strontium dialuminate (space group C2/c, monoclinic), Hf_Al (site 2 of 2), 1 out of 8 by r2SCAN → energy of substitution 1.9 eV
Zr₄Co (space group Ibam, orthorhombic) by HSE06 → density of states within about 0.2 eV of the Fermi energy 0.759 states/eV per atom
SrPd₂P₄ (space group I4/mmm, tetragonal), (100) surface plane, 13.8 Å slab by HSE06 (remark: doubtful) → calculated energy gap 0.4 eV
Pt7SnSb2 (space group I4/mmm), (100) surface, 5.9 Å film by PBEsol → γ_surf 1.4 J/m2
tetragonal GeS2 (space group I-42d), neutral H interstitial, 30-atom cell by r2SCAN → calculated widest DOS gap near the Fermi level E_F 1.788 eV, calculated ε(lowest unoccupied) − ε(highest occupied) 0.468 eV [expt.: undoped GeS2 (amorphous): optical gap = 3.15 eV]
MgAc₂O₄ (space group I4/mmm, tetragonal), neutral V_Mg, 35-atom supercell, referenced to the pure elements by LDA (remark: doubtful: it includes the strain energy of another functional's geometry) → defect formation enthalpy ΔH_f 8.6 eV
BeCdZn2S4 (space group R3m), Sb substituting for S (next to 1 Be and 3 Zn), 1 in 16 by PBEsol (remark: doubtful: the moment doesn't fit the electron count, so bands are partly filled on this k-mesh) → total magnetization of the cell 0.556 μB, largest atomic spin magnetic moment 0.103 μB
PbSnSSe (space group R-3m), Al substituting for Sn, 1 in 8 by WC → calculated ε(lowest unoccupied) − ε(highest occupied) 0.000 eV
CaY₅Ru₄ (space group P4/mmm, tetragonal), (110) surface plane, 9.6 Å slab by PBEsol → density of states within about 0.2 eV of the Fermi energy 0.931 states/eV per atom
ordered CdS₀.₈₇₅Se₀.₁₂₅ (space group Pmm2, orthorhombic), Zn_Cd (site 2 of 6), 1 out of 16 by LDA → calculated widest DOS gap near the Fermi level E_F 0.681 eV, calculated ε(lowest unoccupied) − ε(highest occupied) 0.681 eV
Ba₂TiRuO₆ (space group Cmmm, orthorhombic), K_Ba, 1 out of 6 by HSE06 → spin polarization near the Fermi level -99.82 %, total magnetization of the cell 7 μB, largest atomic spin magnetic moment 1.486 μB
ordered In₀.₆₂₅Ga₀.₃₇₅P₀.₇₅As₀.₂₅ (space group Pm, monoclinic), neutral V_P (site 1 of 6), supercell of 32 atoms by PBEsol → calculated ε(lowest unoccupied) − ε(highest occupied) 0.000 eV
TiSi₂C₃ (space group P3m1, trigonal), (11-20) surface plane, 6.3 Å slab by HSE06 → calculated energy gap 1.5 eV
ScRhGe (space group Pnma, orthorhombic), (010) surface plane, 8.2 Å slab by HSE06 (remark: doubtful: it includes the strain energy of another functional's geometry) → γ_surf 1.9 J/m2
Ca₂Ir₄NiP₃ (space group P-4m2, tetragonal), Cu_Ir (site 3 of 3), 1 out of 12 by PBEsol (remark: doubtful: it relaxed to a cell whose proportions differ from the given one's by over 8%) → density of states within about 0.4 eV of the Fermi energy 0.515 states/eV per atom
CaAg₄P₂ (space group Cmmm, orthorhombic) by r2SCAN → density of states within about 0.4 eV of the Fermi energy 0.244 states/eV per atom